Calculated properties

We ran r2SCAN+rVV10 on ZrInAuTe$_3$ (P2$_1$/m) and found that its volume is 29 Å³ per atom. We ran r²SCAN on AlZnPtSr (R3m) and found that its shear modulus is 30.8 GPa, its Young's modulus is 80.2 GPa, its Poisson ratio is 0.30, its density is 6.83 g/cm³, its hydrostatic bulk modulus is 63.6 GPa and its universal anisotropy index is 2.6. When Na2MnHfTe4 (P2/m) is calculated with HSE06, the calculated band gap is 0.7 eV. When AlGaMgF$_6$ (P312) is calculated with r2SCAN + SOC, the valence spin splitting is 1 meV and the conduction spin splitting is 0.00 meV. We ran r2SCAN + SOC on Rb3Y2ScS6 (C2/m) and found that its valence spin splitting is 0.00 meV, its valence spin splitting coefficient α is 0.00 eV Å, its conduction spin splitting is 0.00 meV and its conduction spin splitting coefficient α is 0.00 eV Å. We ran r²SCAN on CuRh$_9$Nb$_2$ (P4/mmm) and found that its states at the Fermi level is 0.86 per eV per atom. We ran r²SCAN on PdY$_2$As$_2$ (P6$_3$mc) and found that its elastic constant (C11) is 173 GPa, its elastic constant (C12) is 90.2 GPa, its elastic constant (C13) is 63.8 GPa, its elastic constant (C33) is 104 GPa and its elastic constant (C44) is 53.4 GPa. When C$_{18}$H$_{12}$Br$_5$Fe$_2$N$_6$S$_6$ (R3) is calculated with r2SCAN+rVV10 shifted to the HSE06 gap, the refractive index at 589 nm (across c) is 1.93 and the refractive index at 589 nm (along c) is 2.04. We ran r2SCAN + SOC on langasite-type Zn$_3$La$_3$SbSi$_2$O$_{14}$ and found that its valence spin splitting is 0.00 meV and its conduction spin splitting is 0.00 meV. We ran r²SCAN on LaNi3B (Imma) and found that its states at the Fermi level is 0.52 per eV per atom. We ran r²SCAN on AlY$_2$LaO (P4/mmm) and found that its quadrupole coupling size (O) is 0.960 MHz and its highest NQR line (O) is 0.288 MHz. When CsLaMgBr6 (P-31c) is calculated with r2SCAN+rVV10, the quadrupole coupling size (La) is 15.9 MHz, the highest NQR line (La) is 3.40 MHz, the field gradient Vzz (Mg) is -0.182 ×10²¹ V/m², the field gradient's asymmetry (Mg) is 0.00, the quadrupole coupling size (Mg) is 0.876 MHz and the highest NQR line (Mg) is 0.263 MHz.